DFT results

compound; space group; case; functional; result; experiment
ScInS2; R-3m, rhombohedral; -; optB86b-vdW; "density ρ 4.18 g/cm^3; formation energy with respect to competing phases 6 meV atom⁻¹"; -
RbBiTe2; R-3m, rhombohedral; -; r²SCAN; "density ρ 5.82 g/cm^3; formation energy with respect to competing phases -54 meV atom⁻¹; cohesive energy Ec 2.62 eV/atom"; -
Tl4SiO4; I-4; -; r²SCAN; "density ρ 7.56 g/cm^3; cohesive energy Ec 4.18 eV/atom"; -
KH4Cl5; I-42m, tetragonal; -; r2SCAN+rVV10; "density ρ 1.58 g/cm^3; formation energy with respect to competing phases 21 meV atom⁻¹; cohesive energy Ec 2.64 eV/atom"; -
InHfS2; P63/mmc, hexagonal; -; r²SCAN; "density ρ 6.27 g/cm^3; formation energy with respect to competing phases 127 meV atom⁻¹; cohesive energy Ec 4.89 eV/atom; Fermi-level density of states 0.38 per eV per atom"; -
BiPO4; I41/amd, tetragonal; -; r²SCAN; "density ρ 6.43 g/cm^3; formation energy with respect to competing phases 33 meV atom⁻¹; cohesive energy Ec 4.90 eV/atom"; BiPO4 (P21/m): density 6.323 g/cm³
PdAu3Zn4; Im-3m, cubic; -; r²SCAN; "density ρ 13.11 g/cm^3; formation energy with respect to competing phases 8 meV atom⁻¹; cohesive energy Ec 2.85 eV/atom; Fermi-level density of states 0.26 per eV per atom"; -
LiBi(CO3)2; Pmc21, orthorhombic; -; r²SCAN; "density ρ 4.61 g/cm^3; formation energy with respect to competing phases 14 meV atom⁻¹; cohesive energy Ec 5.21 eV/atom"; -
Nb2BeGe; P21/m, monoclinic; -; r²SCAN; "density ρ 7.55 g/cm^3; cohesive energy Ec 5.64 eV/atom; Fermi-level density of states 0.222 per eV per atom"; -
CsCl-type FeSi; -; -; r²SCAN; "density ρ 6.87 g/cm^3; formation energy with respect to competing phases 6 meV atom⁻¹; cohesive energy Ec 4.94 eV/atom; Fermi-level density of states 0.13 per eV per atom"; FeSi (cubic, P213): density 6.1 g/cm³ (298 K)
Ca2Pt2Be; Immm; -; r²SCAN; "density ρ 8.15 g/cm^3; formation energy with respect to competing phases 15 meV atom⁻¹; cohesive energy Ec 4.75 eV/atom; Fermi-level density of states 0.41 per eV per atom"; -
ZrNCl; P4/nmm, tetragonal; -; r²SCAN; "density ρ 4.38 g/cm^3; formation energy with respect to competing phases 201 meV atom⁻¹; cohesive energy Ec 5.85 eV/atom"; -
KLaS2; R-3m; -; r2SCAN+rVV10; "density ρ 3.51 g/cm^3; formation energy with respect to competing phases -108 meV atom⁻¹; cohesive energy Ec 5.03 eV/atom"; -
ThRh3; Pm-3m; -; PBEsol; "density ρ 13.34 g/cm^3; Fermi-level density of states 0.78 per eV per atom"; -
CuC6N4H8; Fdd2, orthorhombic; -; r²SCAN; "density ρ 1.72 g/cm^3; formation energy with respect to competing phases 189 meV atom⁻¹; cohesive energy Ec 4.61 eV/atom"; -
Rb2NaTa3O9; Amm2, orthorhombic; spin-unpolarized; r²SCAN; "density ρ 7.56 g/cm^3; cohesive energy Ec 6.31 eV/atom"; -